Computed values

Formula; Space group; Case; Functional; Remark; Result
(11-20)-oriented rhombohedral ordered Cd0.6Zn0.4S0.2Se0.8 surface; #160; 8.3 Å thin film; DFT-PBEsol; -; IP 5.8 eV
Ag4TeO4S; P213; Au substituting for Ag (6-fold site), 1 in 16; mBJ; -; "calculated largest energy gap near the Fermi level 1.662 eV; calculated occupied-unoccupied gap 1.662 eV"
La2Ir4CuAs3; P-4m2; neutral As-on-Ir antisite (site 2 of 3), 40-atom cell; DFT-PBEsol; -; N(E) within ~0.4 eV of E_F 0.442 states/eV per atom
monoclinic Co2Ga3La3; #12; -; DFT-HSE06; doubtful: it includes the strain energy of another functional's geometry; ΔH_f -0.4 eV per atom
BaPd2InGe; P4/nmm; (100) surface, 4.5 Å film; DFT-HSE06; -; calculated band gap 0.0 eV
rhombohedral O2ScY; #166; point defect V_Sc⁰, 28-atom supercell; DFT-r2SCAN; -; calculated largest energy gap near the Fermi level 0.272 eV
orthorhombic BeHgTe5Zn3; #44; -; DFT-r2SCAN; -; electron effective mass m* 0.12 m_0
tetragonal Cs2CuI6Mn; #139; -; M06-SX; -; largest atomic spin magnetic moment 4.389 Bohr magnetons
LaCuS2; P3m1; (11-20) surface, 8.1 Å film; TASK; -; IP 3.7 eV
(1 0 1)-oriented tetragonal Ni8Ti surface; #139; 12.7 Å thin film; DFT-r2SCAN; -; "N(E) within ~0.2 eV of E_F 0.979 states/eV per atom; DOS spin polarization near E_F -57.02 %; largest atomic spin magnetic moment 0.744 Bohr magnetons"
(11-20)-oriented rhombohedral CSn surface; #166; 5.3 Å thin film; DFT-r2SCAN; -; N(E) within ~0.2 eV of E_F 0.336 states/eV per atom
(11-20)-oriented rhombohedral KLaS2 surface; #166; 4.2 Å thin film; HSE12s; -; IP 5.5 eV
(1 1 1)-oriented vacancy-ordered double perovskite Br6Cs2Te surface; #225; 12.6 Å thin film; DFT-r2SCAN; -; IP 6.1 eV
rhombohedral CuNi3; #166; -; PET-OMat-S (machine-learned potential); -; cell volume per atom 11 Å3/atom
C2Ce; -; (110)-oriented slab, ≈10 Å thick, Ce → Sr substitution at the outermost Ce sites; vdW-DF2; -; "N(E) within ~0.2 eV of E_F 1.041 states/eV per atom; DOS spin polarization near E_F 49.09 %; largest atomic spin magnetic moment 0.440 Bohr magnetons"
NaCl-type NNp; -; point defect Hf_Np, substituted fraction x = 1/16; HSE03; -; "net spin magnetisation per cell 51.09 Bohr magnetons; largest atomic spin magnetic moment 2.886 Bohr magnetons"
hexagonal BaGa3; #194; -; DFT-PBEsol; -; N(E) within ~0.2 eV of E_F 0.563 states/eV per atom
(0 1 0)-oriented monoclinic C2HfN2Nb3 surface; #8; 7.7 Å thin film; DFT-PBEsol; -; work function φ 4.0 eV
(0 0 1)-oriented orthorhombic AsMgPd2 surface; #62; 8.4 Å thin film; DFT-r2SCAN; -; N(E) within ~0.2 eV of E_F 0.459 states/eV per atom
tetragonal Ca2Pd3PtSi4; #115; point defect Pt_Pd⁰ (5-fold site), 40 atoms per supercell, pure elements as reference; DFT-HSE06; doubtful: it includes the strain energy of another functional's geometry; formation enthalpy -0.7 eV
orthorhombic B2InV5; #71; -; DFT-HSE06; -; calculated band gap 0.0 eV
(10-10)-oriented hexagonal AlCuZr surface; #189; 11.3 Å thin film; HSEsol; -; work function φ 3.5 eV
RhAu3Cu4; C2/m; (100) surface, 6.0 Å film; r2SCAN+SOC; doubtful: it includes the strain energy of another functional's geometry; surface energy σ 1.6 J/m2
monoclinic Sb3ScSe4Te2; #6; -; rVV10; -; ΔH_f -0.6 eV per atom